Sr2BiI, (11-20) film, about 10 Å thick (on the ordered crystal's own axes) by TM -> E_vac − E_CBM 2.8 eV
KClF₂(11-20) surface in R-3m, 10.8 Å film by HSE -> E_vac − E_CBM 2.2 eV